G-phase Nb6Fe16Si7 in Fm-3m; r²SCAN; formation energy: -0.31 eV atom⁻¹